PW91 gives Cl substituting for B (site 3 of 3) in hP12-WB2 [P63/mmc] (4.17% Cl) an electronic DOS in a window of about ±0.4 eV centered on the Fermi energy of 0.321 states/eV per atom.
Experiment gives Fe (γ, Fm-3m) an ordered moment of 0.7 μB (for Fe, neutron diffraction). rSCAN gives Fe [Fm-3m] an electronic DOS in a window of about ±0.4 eV centered on the Fermi energy of 0.886 states/eV per atom, a spin polarisation in the vicinity of the Fermi level of -53.46 % and a maximum local spin moment of 2.537 μ_B.
PBE predicts that SnSi7Ge3C5 [Cm] has an electronic DOS in a window of about ±0.4 eV centered on the Fermi energy of 0.138 states/eV per atom.
PBE gives the neutral C_i defect in VSiC2 [P3m1] (supercell of 32 atoms) (remark: doubtful: the average over energy may be far from the value at the Fermi level itself, and can even change the other way) an electronic DOS in a window of about ±0.4 eV centered on the Fermi energy of 0.421 states/eV per atom.
r2SCAN predicts that Zn substituting for Al (site 5 of 5) in Ca2CuAl7 [Cmm2] (1 in 21) has an electronic DOS in a window of about ±0.4 eV centered on the Fermi energy of 0.237 states/eV per atom.
LDA gives the As_Ge defect (site 6 of 6) in Sn2Ge3 [Cm] (1 in every 18 substituted) an electronic DOS in a window of about ±0.4 eV centered on the Fermi energy of 0.120 states/eV per atom.
PBE gives Ga4Sb3P [P-43m] (remark: doubtful) an electronic DOS in a window of about ±0.4 eV centered on the Fermi energy of 0.036 states/eV per atom.
r²SCAN+rVV10 gives the Bi_W defect (site 3 of 3) in NbW3Se8 [Pmm2] (1 in every 6 substituted) an electronic DOS in a window of about ±0.4 eV centered on the Fermi energy of 0.397 states/eV per atom.